PBE0 predicts that elpasolite LuNaCs2Cl6 has a magnetic moment of 0.00 μB/atom.